First-principles data

When cyclohexa-1,3-diene on Ir(111) bearing 5.8 preadsorbed CO per square nanometre (1.03 nm² cell, chd: 1,3-cyclohexadiene) is calculated with r²SCAN+rVV10//rev-vdW-DF2 (remark: the same calculation in rev-vdW-DF2 missed its lab check on clean surfaces; the layer rearranges into a higher form than its reference, and a lower one may exist), the adsorption energy (negative if bound) is -2.33 eV and the change in adsorption energy from the clean surface (positive if weaker) is 0.64 eV. We ran r²SCAN+rVV10 on a lone Au atom adsorbed on Ta(110) with both in-plane lattice constants expanded by 3% (remark: the program warned about an electronic state) and found that its distance to the nearest Ta atom (at the easiest hop's saddle) is 2.63 Å, its height above the clean surface's outermost atom (at the easiest hop's saddle) is 2.08 Å, its Bader charge (at the easiest hop's saddle) is -0.74 e and its magnitude of its Hirshfeld spin moment (at the easiest hop's saddle) is 0.00 μB. When In-N bond breaking by F⁻(aq) in InN modeled as an InCl2(H2O)-NHIn(OH)2(H2O) cluster (pathway with the entering group first bound to the metal, at 1 M etchant with 3 more explicit waters) is calculated with ωB97M-V/SMD//B3LYP-D4 (remark: this method missed its lab check; the change with temperature is unreliable; the metal has fewer neighbors than in many solids, so may react far more easily than its film; the metal may hold too few waters; ωB97M-V's barriers on metals are below measured ones; forms with a further bridge, which can be much lower, were left out), the Gibbs energy barrier at 80 °C (largest rise from the reactants or any minimum reached first) is 71.0 kJ/mol and the log10 of the Eyring rate per bond in s⁻¹ (80 °C, 1 mol/L of etchant) is 2.4. We ran DFT-HSE06 on Pt substituting for Ga in zinc-blende GaP (charge +1, spin 1, about Cs symmetry, nucleus: Ga with 4 P at 2.35 to 2.38 Å, 3.86 Å from the atom with the most spin, mean of 2 alike) (remark: the ground state is unsure; rough, as it's sensitive to the k-mesh; the isotropic part lacks core polarization) and found that its principal ⁶⁹Ga hyperfine value (smallest in size) is 22.5 MHz, its principal ⁶⁹Ga hyperfine value (middle in size) is 23.2 MHz and its principal ⁶⁹Ga hyperfine value (largest in size) is 34.0 MHz. When the gas-phase protonolysis TS for WO(OH)F3 + H2O → WO(OH)2F2 + HF (singlet-state reaction) is calculated with ωB97X-D3(BJ), the magnitude of the imaginary frequency is 566 cm-1 and the total Hirshfeld charge on the first reactant's atoms is -0.09 e. When the vapor-phase conversion of Mo(CH2CHCHCH2)2 into MoH(CH2CHCHCH2)2(NH2) via NH3 oxidative addition is calculated with ωB97X-D3(BJ), the N-H distance (broken bond, in the product) is 2.85 Å, the N-H Mayer bond order (broken bond, in the product) is 0.00, the Mo-N distance (new bond in the product) is 1.97 Å, the Mo-N Mayer bond order (new bond in the product) is 1.13, the Mo-H distance (new bond in the product) is 1.68 Å and the Mo-H Mayer bond order (new bond in the product) is 0.86. We ran DFT-PBEsol on the band of the rock of CH3 bonded to C (mixed with the skeletal bend at Mo bonded to three N and Si; skeletal bend at C bonded to three C and N; the 4th highest in wavenumber of 5 such; one mode per cell) at the reacting site after the step Si-H* + Mo(NtBu)2(NMe2)2 → Si-Mo(NtBu)2(NMe2)* + HNMe2 on Si(100)-(2×1):H with one H bonded to each Si of every dimer (1.2 nm² surface cell) (remark: the product may have lower forms) and found that its harmonic wavenumber is 527 cm-1. When the reaction Zr(MeCp)2* + H* → Zr(MeCp)* + MeCpH* on Al-terminated D023-ZrAl3(110) (MeCpH: 1-methylcyclopentadiene) is calculated with rev-vdW-DF2 (remark: this method missed its lab check; the saddle is only one stage's, and another may be higher; DFT didn't follow the whole path; an earlier saddle may be higher), the activation barrier from the separately adsorbed reactants is 0.72 eV. When a Zn atom (bonded to 5 O; 2.71 Å from the defect) at interstitial H (charge +1; as a hydroxyl; nearest metals Zn at 2.3 Å, Zn at 2.4 Å, Ga at 2.6 Å, Zn at 2.7 Å and Zn at 3.1 Å) in non-crystalline Ga-Zn oxide of metal composition Ga:Zn = 1:2 is calculated with DFT-r2SCAN (remark: such values missed their lab check; a learned potential made the glass; includes a lasting rearrangement of the glass; the sign means little, as η is near 1), the quadrupole coupling C_Q of ⁶⁷Zn is 8.0 MHz and the field-gradient asymmetry η is 0.92. When near-interfacial C-site Si in the SiO2/4H-SiC(11-20) system (in 4H-SiC, 0.5 Å from interface 1, site coordinated by 4 Si) is calculated with DFT-HSE06 (remark: one site in one model; includes a wider rearrangement of the stack; involves a charge that breaks a bond of the interface's own; this method missed its lab check; includes rebonding), the mass-weighted displacement ΔQ between the charge states (0/-2) is 13.7 amu^½ Å. When an O atom (bonded to 2 In and 2 Zn; 3.24 Å from the defect) at an O vacancy holding one H (charge +1; as H on metal; the missing O was bonded to 2 In and 2 Zn; nearest metals In at 1.9 Å, Zn at 2.0 Å, Zn at 2.2 Å, In at 3.0 Å and Ga at 3.0 Å) in amorphous In-Ga-Zn-O (In:Ga:Zn = 1:1:4) is calculated with HSE06 on r²SCAN geometries (remark: such values missed their lab check; a learned potential made the glass), the quadrupole coupling C_Q of ¹⁷O is -2.45 MHz. When the gas-phase ligand exchange HfH2Cl2 + SiH4 → HfH3Cl + SiH3Cl is calculated with r²SCAN-D4//ωB97X-D3(BJ) (remark: not checked against measurements; the saddle lies below the separated products), the activation enthalpy at 298 K (from separated reactants, singlet path) is 97.7 kJ/mol. We ran DD-PBE0 on HSE06 geometries on Al substituting for Ga paired with Ti substituting for Ga in beta-Ga2O3 (charge 0, spin 1/2, on the Ga site with 6 O at a mean 2.00 Å and the Ga site with 6 O at a mean 2.00 Å, about C1 symmetry, nucleus: Ti with 6 O at 1.96 to 2.15 Å, part of the defect and with the most spin) (remark: transition-metal guests' couplings missed their lab check; much of the isotropic part may be the PAW potential's error; the orbital term is left out, and may be large) and found that its isotropic ⁴⁷Ti hyperfine coupling a is 38.7 MHz. We ran r²SCAN with a full core hole on an O atom (neighbours In at 2.06 Å (which has 5 O), In at 2.14 Å (5 O), In at 2.36 Å (6 O), In at 2.42 Å (6 O); 3.62 Å from the defect) at an O vacancy (charge +2; the missing O was bonded to 4 In; nearest metals In at 2.1 Å, In at 2.2 Å, In at 2.4 Å, In at 2.6 Å and In at 3.5 Å) in non-crystalline In-Ga oxide of metal composition In:Ga = 3:1 (broadening width 1 eV, energies corrected to reproduce the experimental peak in ZnO) (remark: such values missed their lab check; a learned potential made the glass; the structure isn't a minimum in HSE06) and found that its onset of the O K-edge absorption (where the cross-section reaches 0.25 Mb) is 531.43 eV, its centroid of the O K-edge absorption (over 528 to 548 eV) is 538.12 eV, its peak energy of the O K-edge absorption (1st of 4 peaks) is 533.1 eV, its peak energy of the O K-edge absorption (2nd of 4 peaks) is 536.1 eV, its peak energy of the O K-edge absorption (3rd of 4 peaks) is 538.7 eV and its peak energy of the O K-edge absorption (4th of 4 peaks) is 545.6 eV. We ran BEEF-vdW on rescaled rev-vdW-DF2 geometries on outward diffusion of H at the Si-terminated ZrSi2(021) surface (axes c < a < b, the most weakly bound atom of an adsorbed layer of 9.8 H atoms/nm² (6 per cell), with the others left on the surface, from its most stable site up to 2.58 Å deep to that on the surface) (remark: not checked against measurements) and found that its overall barrier (without zero-point energy) is 0.21 eV. When the etch step (*O)3Si(OH) + H2O(g) → (*O)2Si(OH)2 + *OH (H2O breaking the Si-O back bond) on amorphous SiO2 with 1.4 free OH per nm² (at the Si that starts bonded to O at 1.62, O at 1.63, O at 1.65 and O at 1.66 Å, whose 1.66 Å bond breaks, 1.45 nm² cell) is calculated with HSE06-D3(BJ)//r²SCAN+rVV10 with a ωB97M-V cluster correction (remark: not checked against measurements; one patch of a glass that a learned potential made; one site of one small amorphous model; the surface is metastable, as it has a lower form), the adsorption energy before reaction (negative if bound) is -0.70 eV and the reaction energy (from the separated reactants to the product) is -1.70 eV. We ran r²SCAN+rVV10 on the reaction Ge-S + H2 → Ge-H + H-S of one molecule with one Ge-S bond in vitreous GeS2 (at the saddle point for breaking a typical 2.26 Å bond between the Ge under attack (4 S neighbors) and the leaving S (2 Ge neighbors, bond angle 83°)) (remark: a learned potential made the glass) and found that its Bader charge of the attacked Ge is 1.40 e, its Bader charge of the leaving S is -0.77 e, its Bader charge of the molecule's attacking H is -0.16 e and its Bader charge of the transferred H is 0.12 e. When the reaction Al(CH3CH(CH2)CH3)3* → Al(CH3CH(CH2)CH3)2* + CH3CH(CH2)CH3* on Al/Ni-terminated NiAl(110) precovered with 7.3 CO per nm² (1.64 nm² cell) is calculated with harmonic transition-state theory on r²SCAN+rVV10//rev-vdW-DF2 (remark: the same calculation in rev-vdW-DF2 missed its lab check on clean surfaces' barriers; it may split as it lands; the barrier may be far too high, as the top wasn't joined to the reactant; no saddle, as the path falls straight to the products; may be too fast, as any rise to the separated fragments isn't counted), the log10 of the forward rate constant in s⁻¹ (200 °C) is 2.7, the log10 of the forward rate constant in s⁻¹ (300 °C) is 4.2 and the log10 of the forward rate constant in s⁻¹ (400 °C) is 5.2. We ran TASK on r²SCAN geometries on SnO2 (P42/mnm) with a substitutional vanadium concentration of 1.1×10²¹ cm⁻³ (4.17% of the tin positions) (neutral dopants arranged periodically, fixed undoped r2SCAN cell, without spin-orbit interaction) (remark: not checked against measurements) and found that its share of the conduction band edge on V is 0.7 % and its spin splitting of the conduction band edge (minority minus majority) is 0.008 eV. When a single Cl atom adsorbed on Zr(0001) is calculated with transition-state theory on RPBE with PBEsol's prefactor (remark: the same calculation in r2SCAN+rVV10 missed its lab check on barriers; the program warned about an electronic state; the slab's magnetism may be an artefact), the rate per path of hopping in the easiest direction (25 °C) is 5.6e+09 s⁻¹, the rate per path of hopping in the easiest direction (100 °C) is 2e+10 s⁻¹ and the rate per path of hopping in the easiest direction (250 °C) is 8.2e+10 s⁻¹. We ran HSE06 on r²SCAN geometries on bulk BAs (F-43m) in which Ge substitutes for 3.12% of the As (N_Ge = 1.1×10²¹ cm⁻³) (neutral dopants arranged periodically, fixed undoped r2SCAN cell, without spin-orbit interaction) (remark: not checked against measurements) and found that its band velocity relative to the undoped band's (corrected for the array's band folding, at the Fermi surface) is 1, its spectral weight kept by the unfolded band (at the Fermi surface) is 94 %, its share of the band on Ge (at the Fermi surface) is 5.0 % and its share of the band on the replaced atom before doping (at the Fermi surface) is 1.7 %. We ran DFT-r2SCAN on Cl substituting for O paired with F substituting for O in monoclinic ZrO2 (No. 14) (charge state 0, at the O site coordinated by 3 Zr at 2.05–2.16 Å) and found that its Bader charge of Zr (one atom 3.0 Å from the defect's centre, the lower in value of 2 sorts there) is 2.60 e, its Bader charge of Zr (one atom 3.0 Å from the defect's centre, the higher in value of 2 sorts there) is 2.66 e, its Bader charge of O (one atom 3.3 Å from the defect's centre) is -1.30 e, its Bader charge of O (one atom 3.5 Å from the defect's centre) is -1.30 e, its Bader charge of O (one atom 3.7 Å from the defect's centre, the lower in value of 2 sorts there) is -1.36 e and its Bader charge of O (one atom 3.7 Å from the defect's centre, the higher in value of 2 sorts there) is -1.30 e. When a neutral S atom on Si's site in clean Si(001)-2×1 terminated by a monolayer of As (2.36 nm² supercell) is calculated with HSE06-D3(BJ)//r²SCAN+rVV10 (remark: r2SCAN+rVV10 missed its lab check; includes a rearrangement of the surface; may include the trapping of the dopant's carrier), the segregation energy from the ninth atomic layer to the second atomic layer (negative if favourable) is -0.60 eV, the segregation energy from the ninth atomic layer to the third atomic layer (between the dimer rows) (negative if favourable) is -0.16 eV and the segregation energy from the ninth atomic layer to the third atomic layer (under a dimer row) (negative if favourable) is -0.30 eV. We ran HSE06 ΔSCF on r²SCAN geometries on S on P's site next to interstitial H in zinc-blende InP (F-43m) (charge 0, atom: S with 4 In at 2.58 to 3.20 Å, part of the defect) (remark: such values missed their lab check, which had only other elements; one k-point can split like atoms by about 0.3 eV) and found that its core-level S 2p binding-energy shift (relative to S on P's site at charge +1) is -0.60 eV.